First-principles data

Crystal	Space group	Theory	Remark	Surface energy σ [J m⁻²]
ordered Rb0.25K0.5Li0.25Ge0.5Si0.5 (012) surface	Pnma	r2SCAN	perhaps lowered by a distortion	0.3